formula	symmetry	system	theory	remark	result
triclinic Pb2HgCrO6	No. 2	-	GGA-PBE	-	calculated least direct gap 2.06 eV
Y2Co7	R-3m	-	r²SCAN	-	energy of formation -0.08 eV/atom
monoclinic Ho2(BF4)3F3	No. 7	-	HSE	4f levels left out	calculated least direct gap 9.59 eV
triclinic (C2H4O2)2(Cl2)	No. 2	-	r2SCAN+D4	-	volume 11.6 Å³/atom
hexagonal GdNiPb	No. 189	-	r²SCAN	-	net moment 2.41 μB/atom
orthorhombic BaSm2O4	No. 63	-	HSE	4f levels left out	calculated band gap 4.19 eV
tetragonal VTcOsP	No. 82	-	r²SCAN	-	energy of formation -0.43 eV/atom
tetragonal Cs2SrSn4	No. 140	-	GGA-PBE	-	volume 43.3 Å³/atom
ReMnB	Pnma	no spin	GGA-PBE	-	energy of formation -0.28 eV/atom
cubic CaNi3O4	No. 223	-	r2SCAN+U	-	energy of formation -1.50 eV/atom
orthorhombic WICl2	No. 63	-	r2SCAN+U	-	volume 33.4 Å³/atom
tetragonal Sc2MnCo5B2	No. 127	-	r²SCAN	-	volume 11.2 Å³/atom